First-principles data

r²SCAN gives Cs3Gd2O5 (Pm) a formation energy of -2.44 eV atom⁻¹.
r²SCAN predicts that B4 Ce1 Co6 Y1 (No. 191) has a total magnetic moment per atom of 0.05 μB per atom.
r2SCAN+rVV10 predicts that Ge4SbAsTe4 (R-3m) has a calculated density of 6.39 g/cm3, an energy relative to competing phases of 96 meV atom⁻¹, an E_coh per atom of 3.19 eV atom⁻¹ and a N(E_F) of 0.04 per eV per atom.
r²SCAN gives As1 Cl3 Sr3 (No. 221) an average volume per atom of 32.2 Å³/atom.
DD-RSH-CAM with spin-orbit coupling gives Na8 P2 Se1 (No. 71) a computed band-gap energy of 1.58 eV.
r²SCAN predicts that Ni1 Se2 V1 (No. 13) has an average volume per atom of 17.3 Å³/atom.
r2SCAN+U gives MnTcCl6 (R-3) a total magnetic moment per atom of 0.25 μB per atom.
r²SCAN gives W5BP2 (I4/mcm) an average volume per atom of 13.3 Å³/atom.